Computed values

crystal & symmetry & case & method & calculated band gap [eV] \\
\hline
HfS$_4$Sb & C2/m & - & rev-vdW-DF2 & 0.00 \\
C$_{10}$H$_4$Br$_2$N$_4$S$_4$ & P2$_1$/c & under 4 GPa pressure & DFT-LDA & 1.18 \\